Computed values

| Formula | System | Functional | Remark | Quadrupole coupling C_Q of ⁷¹Ga [MHz] | Field-gradient asymmetry η |
|---|---|---|---|---|---|
| InGaZnO₄ (amorphous) | Ga atom (neighbours O at 1.80, 1.83 and 1.84 Å; H at 1.66 Å; nearest metal Zn at 2.91 Å; 1.66 Å from the defect) at an O vacancy holding one H (charge +1; as H on metal; the missing O was bonded to 1 In, 1 Ga and 1 Zn; nearest metals Ga at 2.0 Å, Zn at 2.0 Å, In at 2.5 Å, Zn at 3.2 Å and In at 3.4 Å) | LAK on r2SCAN geometries | such values missed their lab check; a learned potential made the glass | 13.1 | 0.60 |